First-principles data

HSE06 hybrid DFT run on AlGa2ZnCa (I-4m2), (001) in-plane biaxial strain of +3% finished: density of states within about 0.2 eV of the Fermi energy = 0.200 states/eV per atom, avg. in-plane stress (+ = tension) = 3.660 GPa
rVV10 run on Zr3S3Se2Te (P3m1) finished: density of states within about 0.2 eV of the Fermi energy = 0.224 states/eV per atom
r2SCAN meta-GGA run on Ru2LaSiP (I4mm) finished: density of states within about 0.2 eV of the Fermi energy = 0.415 states/eV per atom, ħω_p (directional average) = 4.022 eV, basal-plane Drude plasma energy ħω_p = 3.260 eV, Drude plasma energy ħω_p along the c axis = 5.223 eV, product of resistivity and electron mean free path, averaged over directions = 16.24 10⁻¹⁶ Ω m², basal-plane ρλ = 23.34 10⁻¹⁶ Ω m²
SCAN+rVV10 run on SnAgSb (P3m1) finished: density of states within about 0.2 eV of the Fermi energy = 0.433 states/eV per atom, average Fermi velocity = 10.75 10⁵ m/s